| formula | space group | method | bulk modulus [GPa] |
|---|---|---|---|
| rhombohedral MnTi(BO$_{3}$)$_{2}$ | R$\bar{3}$, No. 148 | r2SCAN+U | 155 |